Q: What does DFT (r2SCAN) give for La3 Mg3 Ni2 (C2/m)?
A: The modulus of elasticity in shear is 21 GPa and the E is 54 GPa.

Task: estimate the DFT (r2SCAN) result for Al16 Rh7 Zr6 (Fm-3m).
Answer: modulus of elasticity in shear 82 GPa and E 208 GPa

Q: What does r²SCAN+rVV10 give for Y10Ge3Bi3 (P-62m)?
A: The modulus of elasticity in shear is 41 GPa and the E is 103 GPa.

Task: estimate the DFT (r2SCAN) result for Au4 Ge4 Sr3 (Immm).
Answer: modulus of elasticity in shear 28 GPa and E 74 GPa

Task: estimate the DFT (r2SCAN) result for tetragonal Mn2B (I4/mcm).
Answer: modulus of elasticity in shear 175 GPa and E 414 GPa

Task: estimate the DFT (r2SCAN) result for Au1 Ca1 Mg1 (Pnma).
Answer: modulus of elasticity in shear 23 GPa and E 60 GPa

Task: estimate the DFT (r2SCAN) result for Sn2Sb2Te4S (P-3m1).
Answer: modulus of elasticity in shear 17 GPa and E 43 GPa

Task: estimate the DFT (r2SCAN) result for ZrMoN (P4/nmm).
Answer: modulus of elasticity in shear 147 GPa and E 372 GPa

Task: estimate the r²SCAN+rVV10 result for Hf2 N4 Ti3 (P-3m1).
Answer: modulus of elasticity in shear 145 GPa and E 364 GPa

Task: estimate the DFT (r2SCAN) result for Pd6AgHg5 (P2/m).
Answer: modulus of elasticity in shear 38 GPa and E 105 GPa

Q: What does r²SCAN+rVV10 give for CdAlSbTe (Pmm2)?
A: The modulus of elasticity in shear is 20 GPa and the E is 53 GPa.

Task: estimate the DFT (r2SCAN) result for Be2 Er3 Ni7 (R-3m).
Answer: modulus of elasticity in shear 67 GPa and E 175 GPa

Task: estimate the DFT (r2SCAN) result for Ga1 In1 S4 Zn1 (I-4).
Answer: modulus of elasticity in shear 25 GPa and E 62 GPa

Task: estimate the r²SCAN+rVV10 result for Hg19As10Br18 (P-1).
Answer: modulus of elasticity in shear 12 GPa and E 33 GPa

Task: estimate the DFT (r2SCAN) result for B1 K3 N2 (P2₁/c).
Answer: modulus of elasticity in shear 12 GPa and E 32 GPa

Q: What does DFT (r2SCAN) give for Hf3Zr5N2 (Ibam)?
A: The modulus of elasticity in shear is 50 GPa and the E is 132 GPa.